First-principles data

| crystal | symmetry | method | static index of refraction (electronic only) | ion-clamped dielectric constant | index of refraction at 589 nm | optical birefringence (λ → ∞) | birefringence value (Δn) at λ = 589 nm | optical absorption edge at 1 μm⁻¹ (direct transitions only) [eV] |
|---|---|---|---|---|---|---|---|---|
| Ca2Sb2O2Se3 | C2/m | r2SCAN shifted to the HSE06 gap | 3.44 | 11.8 | 4.48 | 1.650 | 2.890 | 1.09 |